Calculated properties

With r2SCAN meta-GGA, we obtain for TiNiSi [F-43m] a computed band gap of 0.9 eV.

Calculations on La3Pd4Ag2 [C2/m] with r2SCAN meta-GGA yield a computed band gap of 0.0 eV.

With HSE06 hybrid DFT, we obtain for Ag2PbP2O7 [P-1] a computed band gap of 4.0 eV.

Calculations on monoclinic Pd₂TiTe₃ [P2₁/m, no. 11] with HSE06 hybrid DFT yield a computed band gap of 0.0 eV.

Calculations on BaBSe3 [P21/c] with HSE06 hybrid DFT yield a computed band gap of 2.1 eV.

With HSE06 hybrid DFT, we obtain for triclinic C₁₄H₂₆N₄O₁₀ [P1̄, no. 2] a computed band gap of 4.4 eV.

Calculations on monoclinic Mn₂CrO₄ [C2/c, no. 15] with HSE06 hybrid DFT yield a computed band gap of 2.6 eV.

Calculations on monoclinic LiFeF₄ [C2/c, no. 15] with HSE06 hybrid DFT yield a computed band gap of 5.3 eV.

With HSE06 hybrid DFT, we obtain for Ni2Pt2GeSi [P4mm] a computed band gap of 0.0 eV.

Calculations on rhombohedral Pm₆UO₁₂ [R3̄, no. 148] with HSE06 hybrid DFT (remark: 4f levels left out) yield a computed band gap of 3.6 eV.

Calculations on tetragonal ordered YSb₀.₂As₀.₈ [I4/m, no. 87] with HSE06 hybrid DFT yield a computed band gap of 0.0 eV.

Calculations on triclinic Cs₂CdCr₄O₁₄·2H₂O [P1̄, no. 2] with HSE06 hybrid DFT yield a computed band gap of 4.2 eV.

With HSE06 hybrid DFT, we obtain for orthorhombic Cs₂LiLa(BO₃)₂ [Pbcm, no. 57] a computed band gap of 6.1 eV.

With HSE06 hybrid DFT, we obtain for monoclinic BaCuScTe₃ [P2₁/m, no. 11] a computed band gap of 0.8 eV.

With HSE06 hybrid DFT, we obtain for triclinic C₁₇H₁₂FNO [P1̄, no. 2] a computed band gap of 3.5 eV.

Calculations on monoclinic CaTcO₄Br [C2/m, no. 12] with HSE06 hybrid DFT yield a computed band gap of 2.7 eV.